PBEsol gives Ti diffusion along the symmetric tilt grain boundary of hcp Ru with boundary plane (11$\bar{2}$4) and tilt axis [1$\bar{1}$00] (remark: the same calculation in r2SCAN missed its lab check) an energy penalty for substitutional occupancy by Ti relative to its most stable state there of 0.00 eV, an energy of the Ti–vacancy complex on Ru sites above the most stable Ti configuration there of 0.74 eV and a relative stability of the Ti interstitial/interstitialcy (energy above the lowest-energy Ti state there) of 1.18 eV.

PBEsol gives Ti diffusion along the coincidence interface of Cu(111) with Ti-terminated TiN(111) (matched at 4:3 surface cells, rotated by 30°, TiN strained by -2.4% and -2.4%) (remark: the same calculation in r2SCAN missed its lab check; an idealized interface) an energy penalty for substitutional occupancy by Ti relative to its most stable state there of 0.00 eV and an energy of the Ti–vacancy complex on Cu sites above the most stable Ti configuration there of 0.98 eV.